Calculated properties

Task: estimate the PBEsol result for the (10$\bar{1}$0) surface plane of NbP$_{3}$Ta$_{2}$ (R32) (6.6 Å thick layer).
Answer: workfunction 4.21 eV

Q: What does r2SCAN+SOC give for the (010) surface plane of C$_{2}$HfN$_{2}$Nb$_{3}$ (Cm) (6.1 Å thick layer)?
A: The workfunction is 4.02 eV.